{"formula": "interstitial B atom in the subsurface layers of the Si/Ti-terminated TiSi(210) slab", "case": "axes b < c < a, 1.0 B atoms/nm², most stable site up to 2.15 Å deep", "xc": "BEEF-vdW on rescaled rev-vdW-DF2 geometries", "remark": "the same calculation in rev-vdW-DF2 missed its lab check on pure metals; run without spin, though it may be magnetic; a host atom moved far off its site", "absorption energy (B taken from gaseous BH3 minus 3/2 H2, negative if exothermic) [eV]": -0.88, "energy relative to B on the surface [eV]": -1.58}